{"formula": "amorphous In-Ga-Zn oxide (In:Ga:Zn = 5:1:3)", "case": "O atom (bonded to 2 In and 1 Ga at 1.87 to 2.13 Å), defect-free, quenched sample 5", "xc": "HSE06 on r2SCAN geometries", "remark": "such values missed their lab check; a learned potential made the glass", "C_Q(¹⁷O) [MHz]": 4.91}
{"formula": "cyclo[CH2CH2CH2CH2CH2CH2]* on Rh(100)", "xc": "optB88-vdW//rev-vdW-DF2", "remark": "the same calculation in rev-vdW-DF2 missed its lab check on binding energies", "ΔG of adsorption at 200 °C and a pressure of 10 Pa, harmonic adsorbate model [eV]": 0.22, "ΔG of adsorption at 300 °C and a pressure of 10 Pa, harmonic adsorbate model [eV]": 0.45, "ΔG of adsorption at 400 °C and a pressure of 10 Pa, harmonic adsorbate model [eV]": 0.67}
{"formula": "SiO2 on InGaZnO4 (both amorphous)", "case": "added F atom (bonded to 1 Si at 1.57 Å; 5.7 Å into the amorphous SiO2 from the interface) at an O vacancy with added F (charge +1; 5.7 Å into the amorphous SiO2 from the interface) in a stack", "xc": "HSE06 hybrid DFT", "remark": "one small model of the interface", "ground-state IAO charge of F [e]": -0.53}
{"formula": "glassy Ga2O3", "case": "Ga atom (bonded to 5 O; 2.88 Å from the defect) at interstitial H (charge -1; as H on metal; nearest metals Ga at 1.6 Å, Ga at 1.9 Å, Ga at 2.9 Å, Ga at 3.0 Å and Ga at 3.4 Å)", "xc": "LAK on r2SCAN geometries", "remark": "such values missed their lab check; a learned potential made the glass; usually not the lowest form at this charge; includes a lasting rearrangement of the glass", "NQCC C_Q for Ga-71 [MHz]": -10.0}